Computed values

At the LDA level, MnLiCs2C6N6 (Fm-3m) (remark: doubtful) shows a density of states N(E) averaged over approximately EF ± 0.4 eV of 0.233 states/eV per atom and a DOS spin polarization near EF of -99.94 %.
At the PBE level, spinel Ni2ZnO4 (under biaxial strain of +1.2% in the (111) plane) shows a density of states N(E) averaged over approximately EF ± 0.4 eV of 0.517 states/eV per atom, a largest atomic spin magnetic moment of 0.888 μB, an elastic strain energy of 2.387 meV/atom and an avg. in-plane stress (+ = tension) of 3.378 GPa.
At the r2SCAN level, HfW3O8 (C2/m) shows a density of states N(E) averaged over approximately EF ± 0.4 eV of 0.415 states/eV per atom.
According to LDA, MoHf3N2 (Cc) has a density of states N(E) averaged over approximately EF ± 0.4 eV of 0.436 states/eV per atom.